rev-vdW-DF2 predicts that SiH2Cl2 on clean Ru(10-10) (coverage 1.09 per nm², intact) (remark: the same calculation in r2SCAN+rVV10 missed its lab check; at best metastable, as a reacted form is lower in r2SCAN+rVV10) has an adsorption energy, defined as E(adsorbate/surface) − E(surface) − E(free adsorbate) of -0.92 eV.